{"compound": "Si-O bond-breaking step in wet etching of low-k SiCOH (modeled by the Si(OSiH3)(CH3)2-OSiH3 cluster) by aqueous H2PO4⁻", "system": "3 further explicit waters, etchant at 1 mol/L, associative path", "method": "LC-ωPBE-D3(BJ)/SMD//B3LYP-D4", "remark": "this method missed its lab check", "maximum Gibbs energy rise from the reactants or any minimum to a later transition state at 25 °C [kJ mol⁻¹]": 85.1, "log10 of the Eyring rate constant per bond (s⁻¹) at 25 °C and 1 M etchant": -2.1}